First-principles data

Crystal & Symmetry & Theory & Atomic volume [Å³ per atom] \\
\hline
S32 Ta1 Ti15 & R$\bar{3}$m & r2SCANh & 20 \\
Hf1 Si2 Ta3 & Fmm2 & r2SCAN & 17 \\
LiSrHf7O16 & P1 & PBE0 & 12 \\
Mn8Co & I4/mmm & r2SCAN & 14 \\